First-principles data

When rs-AlN with 16.7 cation% Ca and 16.7 cation% Ti (stress-free, one quasi-random Al32Ca8Ti8N48 cell) is calculated with DFT-LDA (remark: the same calculation in r2SCAN+rVV10 missed its lab check), the ΔE vs. wurtzite (B4) is 130.9 meV per formula unit. We ran ωB97M-V/SMD//B3LYP-D4 on the In–O bond-breaking reaction between the In silicate model cluster [In(OH)3-OSi(OH)3]⁻ and HF2⁻ in aqueous medium (3 further explicit waters, etchant at 1 mol/L, a path on which the metal first binds the new group) (remark: this method missed its lab check; the change with temperature is unreliable; continuum solvation is poor at so high a charge; the metal has fewer neighbors than in many solids, so may react far more easily than its film; the metal may hold too few waters; ωB97M-V's barriers on metals are below measured ones; forms with a further bridge, which can be much lower, were left out) and found that its maximum Gibbs energy rise from the reactants or any minimum to a later transition state at 80 °C is 27.5 kJ/mol and its log10 of the Eyring rate constant per bond (s⁻¹) at 80 °C and 1 M etchant is 8.8. We ran r2SCAN+rVV10 on rescaled r2SCAN geometries on the bound H–vacancy pair, with the vacancy on the V site, in vanadium disilicide (VSi2) (No. 180) (H next to 1 V and 2 Si) (remark: not checked against measurements) and found that its ZPE-uncorrected E_bind(H_i–vacancy) with attraction taken as positive is 0.46 eV and its trapping energy of interstitial hydrogen at the vacancy (positive if trapping is favourable, including r2SCAN zero-point energy) is 0.50 eV. When the recoil ejection of O from the surface of fluorinated monoclinic HfO2(001), with 7.6 bridging F per nm² (kick along the outward normal to the O atom, which has 2 O-Hf bonds to the surface and lies 0.21 Å below the highest atom, 1.06 nm² cell at 0 K, one trajectory after a recoil of 10.74 eV) is calculated with r2SCAN molecular dynamics, the kinetic energy of O along the surface normal at t = 65.53 fs is 0.84 eV. We ran ωB97M-V//ωB97X-D3(BJ) on the gas-phase dissociation ZrCl(NMe2)⁺ → Zr(NMe2)⁺ (rearranged) + Cl (remark: not checked against measurements) and found that its dissociation energy D_0 is 4.79 eV. When an O atom (bonded to 1 Ga and 2 Zn; 3.01 Å from the defect) at interstitial H (charge +1; as a hydroxyl; nearest metals Zn at 2.3 Å, Ga at 2.4 Å, In at 2.5 Å, In at 2.8 Å and Zn at 3.0 Å) in amorphous InGaZnO4 (cooled at 3 K/ps) is calculated with HSE06 on r2SCAN geometries (remark: such values missed their lab check; a learned potential made the glass; includes a lasting rearrangement of the glass), the C_Q(¹⁷O) is 5.11 MHz. We ran DD-RSH-CAM on a substitutional Cu impurity at the B site in hexagonal boron nitride and found that its r_min(Cu–N), charge state q = -2 is 1.93 angstrom and its displacement of Cu from the lattice site in charge state -2 is 1.28 angstrom. When an O atom (in ClMoO2; bonded to Mo) of the adsorbed product of the step MoO2Cl2 → MoO2Cl* + Cl* on bare (101) surface of anatase TiO2 (coverage 0.86 per nm²) is calculated with r2SCAN ΔSCF on r2SCAN+rVV10 geometries (remark: its lab check passed, but had no case like this; the product may have lower forms), the binding energy Eb of the oxygen 1s level with respect to the vacuum level of the surface without adsorbates (calibrated to one measured line) is 536.80 eV, the O 1s chemical shift referenced to the substrate's own O 1s line is 1.22 eV, the initial-state contribution to the O 1s core-level shift relative to the substrate peak is 0.96 eV and the O 1s XPS shift due to final-state effects, measured from the substrate's own peak is 0.26 eV. We ran optB88-vdW//rev-vdW-DF2 on NH3 adsorbed on Ru(0001) precovered with 1.9 (Cp) per nm² (1.59 nm² cell) (remark: the same calculation in rev-vdW-DF2 missed its lab check on clean surfaces; the clean surface's cell may differ in width) and found that its shift in adsorption energy vs. the clean surface (positive if weaker) is 0.35 eV. We ran rev-vdW-DF2 on NO* + * → N* + O* on Si-terminated TaSi2(10-12), with * a surface site (remark: not checked against measurements; the surface itself rearranges) and found that its reaction energy relative to isolated adsorbed species, without coadsorbate interactions is -3.31 eV. We ran rev-vdW-DF2 on adsorbed cyclic CCCH2CHCHCHCHCH on the IrAl(110) surface exposing both Al and Ir (remark: this method missed its lab check) and found that its ΔEf [CH4(g)/H2(g) reference] is 8.20 eV. When a substitutional Sr impurity at the Si site in 3C-silicon carbide (No. 216) (charge +2, 2 unpaired electrons, no free-carrier scattering, 1e20 defects/cm³) is calculated with PBEsol (partly with r2SCAN force constants) + T-matrix and Boltzmann transport (remark: the same calculation in r2SCAN missed its lab check on dopants that give free carriers; the defect's scattering is probably a little low; leaves out scattering by the defect's spin or reorientation; from a small supercell, whose images affect the defect strongly), the mean phonon-defect scattering rate at 2 THz (force-constant perturbation only) is 11 ns⁻¹, the mean phonon-defect scattering rate at 3 THz (force-constant perturbation only) is 170 ns⁻¹, the mean phonon-defect scattering rate at 4 THz (force-constant perturbation only) is 110 ns⁻¹, the mean phonon-defect scattering rate at 6 THz (force-constant perturbation only) is 120 ns⁻¹, the mean phonon-defect scattering rate at 8 THz (force-constant perturbation only) is 160 ns⁻¹ and the mean phonon-defect scattering rate at 12 THz (force-constant perturbation only) is 96 ns⁻¹. We ran r2SCAN+rVV10 on non-polar orthorhombic (Pbcn) HfO2 with Se on 6.25% of the anion sites (stress-free, Hf32O60Se4 cell) and found that its V/N_cation is 37.75 Å³. When the band of the wag of NH2 bonded to Si (mixed with the Si-N stretch of NH2 bonded to Si; the lower in wavenumber of 2 such; one mode per cell) at the reacting site after the step N-H* + MoO2Cl2 → N-MoO2Cl* + HCl on Si(100)-(2×1), with one NH2 and one H on each dimer, and every NH2 on the same side of the row (1.2 nm² cell) is calculated with r2SCAN+rVV10 (remark: not checked against measurements; this method's intensities are noisy on Si and Ge, and weak ones by twofold or more; the product may have lower forms), the IR band intensity per simulation cell (electric field along the surface normal) is 59 km/mol. When the 90° Shockley partial dislocation in aluminum phosphide (AlP) (No. 216) (Burgers vector 1/6⟨112⟩, line along ⟨110⟩, glide plane (111), core structure: glide set, with the double-period reconstruction, dipole array with cores 19 Å apart) is calculated with dielectric-dependent r2SCAN hybrid on r2SCAN geometries (remark: not checked against measurements), the total energy per unit length of dislocation line, E_core + Eel + ESF, Al/P core average is 0.708 eV/Å. When YPt2Si (yttrium platinum silicide) (No. 62) (r2SCAN structure, axes c < b < a) is calculated with r2SCAN + spin-orbit coupling + Boltzmann transport with a constant mean free path (remark: not checked against measurements), the orbital magnetoresistance with the field perpendicular to the current (three-axis average, field × mean free path = 100 T nm) is 1.9 %, the orbital magnetoresistance with the field perpendicular to the current (three-axis average, field × mean free path = 1000 T nm) is 60 %, the orbital contribution to the longitudinal magnetoresistance at Bλ = 100 T nm, averaged over x, y and z is 0.71 % and the orbital contribution to the longitudinal magnetoresistance at Bλ = 1000 T nm, averaged over x, y and z is 18 %. When a 6-atom Rh nucleus on F-covered α-Al2O3(0001) with an areal density of 15.3 bridging F atoms per nm² (lowest form found, unreacted with the surface) is calculated with HSE06+D3(BJ)//r2SCAN+rVV10 (remark: the same calculation in r2SCAN+rVV10 missed its lab check; the program warned about an electronic state; its magnetic state differs between methods), the Eb = [n E_adatom/slab − E_cluster/slab − (n − 1) E_slab]/n is 2.05 eV, the binding energy per atom relative to free atoms (positive = bound) is 2.40 eV and the binding energy relative to separate adsorbed clusters of 4 and 2 atoms (positive if bound) is 4.05 eV. We ran PBEsol on HSE06 geometries on the complex formed by H at an interstitial site and a missing Si atom in zinc blende Si0.5Ge0.5 (an ordered alloy, charge -1, spin 1, about C3v symmetry, nucleus: Si with 4 Ge at 2.40 Å, 6.14 Å from the atom with the most spin, mean of 3 alike) and found that its net spin within the atom's Voronoi cell is 0.012 electrons. We ran ωB97M-V//ωB97X-D3(BJ) on gaseous HfCl(NH2)3 (name: triamidochlorohafnium) (remark: not checked against measurements) and found that its ionisation energy (vertical) is 9.66 eV and its ionization energy (adiabatic) is 8.81 eV. We ran CCSD(T)//ωB97X-D3(BJ) on the Si⁺ + NH⁻ ion-pair channel of gas-phase HNSi under electron impact (parent molecule: iminosilylene) (remark: not checked against measurements) and found that its thermochemical reaction threshold ΔE(0 K) is 14.30 eV. We ran r2SCAN+rVV10 on monoclinic (P21/c) ZrO2 with S on 6.25% of the anion sites (stress-free, Zr32O60S4 cell) and found that its mass density ρ is 5.833 g cm⁻³ and its effective polar optical phonon frequency is 325 1/cm. We ran DFT-LDA on perovskite-type SrHfO3 with 2 La and 1 vacancy, both on the Sr sublattice, per 8 formula units (lowest arrangement found, stress-free, space group Pm, pseudocubic axes a ≤ b ≤ c, single domain at 0 K and fixed strain) (remark: not checked against measurements) and found that its large-signal permittivity along a over ±1 MV/cm is 30.3, its dielectric polarisation induced along a by a 1 MV cm⁻¹ field in the lower-permittivity sense is 2.54 μC/cm², its volumetric energy density on charging to 1 MV cm⁻¹ in the dielectrically stiffer sense along a is 1.26 J/cm³, its dielectric polarisation induced along a by a 1 MV cm⁻¹ field in the higher-permittivity sense is 2.65 μC/cm² and its energy-storage density W at E = 1 MV/cm (E ∥ a, softer sense) is 1.34 J/cm³. When Mg at an interstitial site in tetragonal lead titanate (No. 99) is calculated with DD-RSH-CAM (remark: a lower state may be missing; this method missed its lab check on levels), the emission FWHM at 300 K for hole capture in charge state +1 is 0.74 eV. We ran ωB97M-V//ωB97X-D3(BJ) on gas-phase elimination of atomic oxygen from ClO3⁺ yielding ClO2⁺ (remark: not checked against measurements) and found that its dissociation energy D_0 is 1.01 eV. When the reaction Cl* + H* → HCl(g) (recombinative desorption) with one atom from each of two neighbouring top atoms that aren't dimerised (GeH-Cl and SnH-H) on Ge(001)-(2×1):H surface, apart from the reacting sites (2.56 nm² cell) is calculated with HSE06-D3(BJ)//r2SCAN+rVV10 with a ωB97M-V cluster correction (remark: r2SCAN+rVV10 missed its lab check on barriers; a lower path may exist), the activation energy barrier (Ea) is 1.94 eV and the reverse activation energy from the adsorbed products is 1.76 eV. When rutile TiO2 with 2 In for Ti and 2 interstitial Li in 8 formula units (lowest arrangement found, stress-free, space group C2) is calculated with r2SCAN+rVV10 (remark: not checked against measurements), the computed bandgap energy is 2.86 eV. When an In atom (neighbours O at 2.10, 2.12, 2.15, 2.18 and 2.22 Å; nearest metal In at 3.20 Å; 3.93 Å from the defect) at an O vacancy (charge +1; the missing O was bonded to 3 In; nearest metals In at 2.1 Å, In at 2.5 Å, In at 2.6 Å, In at 3.1 Å and In at 3.3 Å) in amorphous In-Zn oxide (In:Zn = 5:1) is calculated with LAK on r2SCAN geometries (remark: a learned potential made the glass; it may ionize in a larger cell; this form is never the stable one in HSE06), the s contribution to the local spin moment in the PAW sphere is 0.004 electrons, the α minus β p-electron population in the atom's PAW sphere is 0.000 electrons and the nd↑ − nd↓ in the atom's PAW sphere is 0.000 electrons. We ran optB88-vdW//rev-vdW-DF2 on SiI adsorbed on C49 TiSi2(021) with Si termination (a < c < b setting) (remark: the same calculation in rev-vdW-DF2 missed its lab check) and found that its formation energy (gas-phase references: SiH4, HI, H2) is -1.49 eV. When an O atom (bonded to 1 In and 3 Zn; 3.92 Å from the defect) at an O vacancy (charge 0; the missing O was bonded to 2 In and 2 Zn; nearest metals In at 1.5 Å, Zn at 1.9 Å, In at 2.6 Å, Zn at 3.0 Å and Zn at 3.0 Å) in amorphous In-Zn oxide (In:Zn = 1:2) is calculated with LAK on r2SCAN geometries (remark: such values missed their lab check; a learned potential made the glass), the C_Q(¹⁷O) is -2.76 MHz. We ran binary-encounter-Bethe (BEB) theory on Hartree-Fock orbitals with an ωB97M-V threshold on gaseous SbOBr3 (name: tribromooxoantimony) (remark: not checked against measurements) and found that its total electron-impact ionization cross section at 12 eV is 0.645 Å², its total electron-impact ionization cross section at 15 eV is 2.75 Å², its total electron-impact ionization cross section at 20 eV is 6.82 Å², its total electron-impact ionization cross section at 30 eV is 11.9 Å², its total electron-impact ionization cross section at 50 eV is 15.7 Å² and its total electron-impact ionization cross section at 70 eV is 16.3 Å². We ran RPBE//rev-vdW-DF2 on the (11-21) facet of Ni2Al3 intermetallic (No. 164) (outer planes as cut: Al/Ni/Al/Al at depths of 0.0/0.3/0.7/1.2 Å, axes: 4.0 × 4.0 × 4.9 Å) (remark: not checked against measurements) and found that its WF is 4.26 eV. We ran r2SCAN+rVV10 on a tetragonal P4mm BaTiO3(001) slab between two VN(001) contacts held at the same potential (17 cation planes thick, ending in BaO, rock-salt VN strained to fit the film, abrupt single-domain model, at the interface that the polarization points toward) (remark: not checked against measurements) and found that its 2D density of Ba(film)···V(electrode) close contacts is 31.8 per nm², its smallest interatomic separation between film-side Ba and electrode-side V is 3.22 angstrom, its avg. contact length, film Ba to electrode V is 4.01 angstrom, its 2D density of Ba(film)···N(electrode) close contacts is 25.4 per nm², its smallest interatomic separation between film-side Ba and electrode-side N is 3.41 angstrom and its avg. contact length, film Ba to electrode N is 3.41 angstrom.